Calculations on Sn incorporated on the Mg sublattice (Sn_Mg) in MgTiGa₂ (P4/mmm, tetragonal) (1/8 substitution) with LDA (VWN) yield a density of states within about 0.4 eV of the Fermi level of 0.485 states/eV per atom.

Calculations on the (112̄0) face of PdNiAuIn₂ (P3m1, trigonal) (6.5-Å-thick slab) with HISS yield a density of states within about 0.2 eV of the Fermi level of 0.366 states/eV per atom.

Calculations on neutral antisite In on the Rh sublattice (In_Rh) (site 1 of 3) in ordered CaRh₂In₀.₅Ga₁.₅ (P4̄m2, tetragonal) (30 atoms per supercell, pure elements as reference) with r²SCAN yield a formation energy of 1.7 eV.

Calculations on a slab model of the (110) surface of CoPtCuAl₅ (thickness t ≈ 8 Å) with MS-PBEl yield a net magnetic moment of 0.1 μB/atom.

Calculations on In2ScAg3 (P4/mmm) with vdW-DF-cx yield a density of states within about 0.4 eV of the Fermi level of 0.495 states/eV per atom.

With PBEsol, we obtain for ordered Sr₀.₅Ca₀.₅Ga (Amm2, orthorhombic) a volume of 27 Å³/atom.

With MS1, we obtain for a neutral Si-on-C antisite in SnSi10C (Pm) (72-atom cell, from the pure elements) (remark: doubtful: it includes the strain energy of another functional's geometry) a formation energy of -1.7 eV.

With PBEsol+SOC, we obtain for the (001) face of Ce₂Ni₂Sn (Immm, orthorhombic) (3.9-Å-thick slab) a density of states within about 0.2 eV of the Fermi level of 3.044 states/eV per atom, a largest spin moment on one atom of 0.926 μB and a largest orbital moment on one atom, in size of 0.540 μB.

Calculations on Ta₂Se (P4/nmm, tetragonal) with r²SCAN+D3(BJ)+SOC yield a density of states within about 0.2 eV of the Fermi level of 0.574 states/eV per atom.

Calculations on Ni incorporated on the Fe sublattice (Ni_Fe) in Cu₃FeS₄ (I4̄2m, tetragonal) (1/4 substitution) with r²SCAN yield a density of states within about 0.4 eV of the Fermi level of 0.575 states/eV per atom, a spin polarisation near the Fermi level of 33.00 %, a net spin moment of the cell of 10.29 μB and a largest spin moment on one atom of 3.384 μB.

Calculations on Mo substituting for V in NaCaVO4 (Cmcm) (1 in 4) with r²SCAN yield a computed widest gap near the Fermi level of 3.600 eV and a computed gap between filled and empty levels of 0.357 eV.

With rev-vdW-DF2, we obtain for the (001) surface of RuPt2 (I4/mmm) (17.5 Å film) a computed band gap of 0.0 eV.

Calculations on the (100) face of SrNi₂P₂ (I4/mmm, tetragonal) (15.6-Å-thick slab) with HISS yield a density of states within about 0.2 eV of the Fermi level of 0.414 states/eV per atom.

With PBEsol, we obtain for the (100) surface of Li4OBr2 (I4/mmm) (7.8 Å film) an ionization energy of 5.7 eV.

Calculations on a neutral Al vacancy (V_Al) (next to 12 Al, 1 Ru and 1 Y) in YRuAl₁₁ (P1̄, triclinic) (26 atoms/cell) with HSEsol+SOC yield a density of states within about 0.4 eV of the Fermi level of 0.328 states/eV per atom.

With r²SCAN-L, we obtain for rock-salt indium(III) arsenide (remark: doubtful) a density of states within about 0.4 eV of the Fermi level of 0.541 states/eV per atom.